First-principles data

crystal & symmetry & case & experiment & method & remark & result \\
\hline
Ti$_{2}$NbTe$_{6}$ & P$\bar{3}$1m & spin-orbit: if heavy & - & Eliashberg theory (on r2SCAN's linear response, with PBEsol's spin-orbit correction) & - & superconducting temperature by isotropic Eliashberg theory 2.3 K; superconducting temperature by anisotropic Eliashberg theory in r2SCAN, with any correction for spin-orbit coupling 2.7 K; electron-phonon coupling λ 0.68; logarithmic mean energy of the phonons that couple in r2SCAN, with any correction for spin-orbit coupling 9.2 meV; Sommerfeld coefficient γ in r2SCAN, with any correction for spin-orbit coupling 20.65 mJ/(mol K²); London penetration depth without defects in r2SCAN, with any correction for spin-orbit coupling 87 nm \\
CuZn$_{2}$GaS$_{4}$ & I$\bar{4}$ & temperature: 300 & - & DFT (r2SCAN) & - & lattice thermal conductivity in its best direction at 300 K by the Boltzmann equation in r2SCAN 15.83 W/(m K); mean lattice thermal conductivity with one isotope of each element at 300 K by the Boltzmann equation in r2SCAN 15.89 W/(m K); share of the heat-carrying phonons' scattering that is by four-phonon collisions at 300 K by the Boltzmann equation in r2SCAN 14.5 %; free path beyond which half of the heat is carried at 300 K by the Boltzmann equation in r2SCAN 264.8 nm; lattice thermal conductivity along a at 300 K by the Boltzmann equation in r2SCAN 15.53 W/(m K); lattice thermal conductivity along b at 300 K by the Boltzmann equation in r2SCAN 15.53 W/(m K) \\
Cs$_{3}$Rb$_{6}$Tl$_{3}$Re$_{12}$Te$_{29}$Se & R3 & - & - & r2SCAN+rVV10 & - & formation energy -0.47 eV per atom \\
NiCr$_{2}$O$_{7}$ & P2$_{1}$ & temperature: 300 & - & Boltzmann equation in the hybrid HSE06 & without scattering by spins & mean lattice thermal conductivity at 300 K by the Boltzmann equation in HSE06 1.38 W/(m K); lattice thermal conductivity in its worst direction at 300 K by the Boltzmann equation in HSE06 1.13 W/(m K); ratio of the best direction's lattice thermal conductivity to the worst's at 300 K by the Boltzmann equation in HSE06 1.51 \\
InGaAlSb$_{3}$ & Imm2 & - & - & r2SCAN+rVV10 & - & shear modulus 29 GPa; Young's modulus 73 GPa \\
Na2BaO & I4/mmm & (112) surface & - & DFT (r2SCAN) & - & surface energy 0.28 J/m² \\
VO$_{2}$ & P$\bar{3}$m1 & - & VO2 (monoclinic, P21/c): formation enthalpy -713.8 kJ/mol (298 K) & DFT (r2SCAN) & - & formation energy -2.42 eV per atom \\
As2Te3 & Pnn2 & temperature: 300, bands: hse06, carriers: holes, doping: 19 & - & AMSET without the carriers' screening of phonons (r2SCAN's bands fitted to HSE06's, without spin-orbit coupling) & - & rate at which polar phonons scatter holes in the pure crystal at 300 K 26.6 per ps; Seebeck coefficient with 10¹⁹ holes per cm³ at 300 K by AMSET 362 μV/K \\
Cr$_{3}$Mo$_{8}$N$_{12}$ & P$\bar{3}$1m & - & - & DFT (r2SCAN) & - & density 8.12 g/cm³; energy above competing phases 131 meV/atom; cohesive energy 5.43 eV/atom; states at Fermi level 0.20 per eV per atom \\
BaSr$_{6}$PbBe$_{4}$Ti$_{7}$O$_{26}$ & Cm & gap: HSE06, wavelength: 589, thickness: 500 & - & r2SCAN with independent particles and HSE06's gap, where absorption reaches 1 per μm & by direct transitions alone, 0.66 eV above the indirect gap & photon energy at which absorption reaches 1 per μm 3.90 eV \\
MgGa$_{2}$GeN$_{4}$ & Cmc2$_{1}$ & - & - & hybrid DFT (HSE06) & - & calculated least direct gap 3.34 eV; calculated band gap with spin-orbit coupling 3.34 eV \\
Hf$_{5}$N$_{2}$ & C2/c & - & - & DFT (r2SCAN) & - & formation energy -1.16 eV per atom \\
ScIrSe$_{3}$ & Pnma & - & - & DFT (r2SCAN) & - & volume 20.1 Å³ per atom \\
Y5GeTe4 & I4/m & (001) surface & - & r2SCAN+rVV10 & - & surface energy 0.63 J/m² \\
MgBeTi2V2O8 & Cmc21 & - & - & r2SCAN+U with independent particles and r2SCAN+U's gap, at long wavelengths & - & long-wave birefringence by independent particles 0.873; long-wave refractive index by independent particles 2.64 \\
rhombohedral Bi2Te3 & R-3m & (0001) surface & - & r2SCAN+rVV10 & - & surface energy 0.15 J/m² \\
LaV$_{3}$O$_{9}$ (101) surface & P2$_{1}$/m & - & - & DFT (r2SCAN) & - & surface energy 0.53 J/m² \\
Sc$_{4}$AlN$_{4}$ & I4/mmm & - & - & DFT-PBEsol & - & volume 11.7 Å³ per atom \\
RbSnCl3 & Pnma & - & - & hybrid DFT (HSE06) & - & calculated band gap 3.97 eV \\
PtZn3 & Pm-3m & - & - & r2SCAN, from the optical spectrum & - & plasma energy of the free electrons 8.60 eV \\
TbNiAl4Ge2 & R-3m & - & - & phonons alone in r2SCAN, at 300 K & - & mean free path of electrons at 300 K in r2SCAN 23.3 nm \\
YScH & P6$_{3}$/mmc & - & - & DFT (r2SCAN) & the magnetic order is undecided & largest atomic moment 0.36 μB; magnetisation 0.14 T; size of the spin polarisation at Fermi level 11 % \\
Ga$_{4}$Si$_{3}$P$_{3}$N$_{13}$ & P$\bar{4}$3n & - & - & first-order quasi-harmonic phonons in HSE06 (with r2SCAN's k-mesh correction) & - & highest thermal expansion in any direction at 300 K by HSE06 2.5 10⁻⁶/K; size of the thermal expansion along the axis that changes most at 300 K by HSE06 2.5 10⁻⁶/K \\
Mg4Ti5N9 & C2/m & (10-3) surface & - & DFT (r2SCAN) & - & surface energy 1.25 J/m² \\